First-principles data

At the HISS level, EuPtSiSn2 (#107) shows a density of states within about 0.2 eV of the Fermi level of 0.210 states/eV per atom, a spin polarisation near the Fermi level of 2.38 % and a largest spin moment on one atom of 6.992 μB.
According to LDA+SOC, CoNi2Sc3 (#123) has a density of states within about 0.2 eV of the Fermi level of 0.672 states/eV per atom, a largest spin moment on one atom of 0.173 μB and a largest orbital moment on one atom, in size of 0.012 μB.
At the HSE06 level, Co2GeLi (#225) shows a density of states within about 0.2 eV of the Fermi level of 0.263 states/eV per atom and a mean Fermi velocity of 7.842 10⁵ m/s.
According to BEEF-vdW, Pt3Rh (Pm-3m) has a density of states within about 0.2 eV of the Fermi level of 1.960 states/eV per atom, a Drude plasma energy (mean over directions) of 7.683 eV and a resistivity times mean free path, ρλ (mean over directions) of 3.738 10⁻¹⁶ Ω m².
According to LAK, LaAgCuIn3 (P-6m2) has a density of states within about 0.2 eV of the Fermi level of 0.302 states/eV per atom.
At the HSE06 level, NbTaV (#156) shows a density of states within about 0.2 eV of the Fermi level of 1.153 states/eV per atom and a mean Fermi velocity of 3.340 10⁵ m/s.
According to HSE12, ordered WSi0.5Ge0.5 (#65) (constrained to the Ti2SiGe lattice) has a density of states within about 0.2 eV of the Fermi level of 0.541 states/eV per atom and a mean Fermi velocity of 7.486 10⁵ m/s.
At the HSE06 level, Ir2RuW (#119) shows a density of states within about 0.2 eV of the Fermi level of 0.497 states/eV per atom and a mean Fermi velocity of 5.631 10⁵ m/s.
According to LAK, PdIn (Pm-3m) (+0.75% uniaxial strain along [111]) has a density of states within about 0.2 eV of the Fermi level of 0.328 states/eV per atom, a mean Fermi velocity of 10.83 10⁵ m/s, an energy relative to the unstrained cell of 0.222 meV/atom and a uniaxial stress, positive in tension of 0.816 GPa.
According to HSE06, Ca2CuMg3 (#166) has a density of states within about 0.2 eV of the Fermi level of 0.601 states/eV per atom.
According to LDA, Se6Sn2Zr (#148) (constrained to the TiSn2Se6 lattice) has a density of states within about 0.2 eV of the Fermi level of 0.352 states/eV per atom.
At the HISS level, Au2KP2 (#139) (constrained to the KRh2P2 lattice) shows a density of states within about 0.2 eV of the Fermi level of 0.444 states/eV per atom.
According to BEEF-vdW, AuBa2Mg (#123) has a density of states within about 0.2 eV of the Fermi level of 1.124 states/eV per atom and a mean Fermi velocity of 4.016 10⁵ m/s.
According to PBEsol, AgBaGa3 (#107) (+2.4% biaxial strain in (001), no Poisson relaxation) has a density of states within about 0.2 eV of the Fermi level of 0.441 states/eV per atom, an energy relative to the unstrained cell of 9.010 meV/atom and a mean in-plane stress, positive in tension of 2.570 GPa.
According to r2SCAN, Mg3Pd2Ag3 (P-62m) has a density of states within about 0.2 eV of the Fermi level of 0.324 states/eV per atom.
According to optB88-vdW, Sc2Rh3In2 (R-3m) has a density of states within about 0.2 eV of the Fermi level of 0.501 states/eV per atom.
At the HSE12 level, ScPdIn (Cmcm) shows a density of states within about 0.2 eV of the Fermi level of 0.349 states/eV per atom.
According to MS0, MoTaW2 (#12) has a density of states within about 0.2 eV of the Fermi level of 0.350 states/eV per atom and a mean Fermi velocity of 8.050 10⁵ m/s.
According to r2SCAN, Hf2S (dihafnium sulfide) (#194) (-1.2% [11-20] uniaxial strain) (remark: doubtful) has a density of states within about 0.2 eV of the Fermi level of 0.437 states/eV per atom.
According to r²SCAN+D3(BJ), PdPt5 (#65) (+1.5% [001]/[100] shear strain) has a density of states within about 0.2 eV of the Fermi level of 1.672 states/eV per atom, an energy relative to the unstrained cell of 0.754 meV/atom and a shear stress of 1.125 GPa.
According to PBEsol, Lu2Ni3Ru (#166) has a density of states within about 0.2 eV of the Fermi level of 0.936 states/eV per atom.
At the vdW-DF3-opt2 level, Ag2BInO4 (#82) shows a density of states within about 0.2 eV of the Fermi level of 0.309 states/eV per atom.
According to LDA, Y3Zn (#123) has a density of states within about 0.2 eV of the Fermi level of 1.138 states/eV per atom and a mean Fermi velocity of 2.760 10⁵ m/s.
At the r²SCAN+D3(BJ)-ATM level, Mo5Nb3 (#123) shows a density of states within about 0.2 eV of the Fermi level of 0.465 states/eV per atom.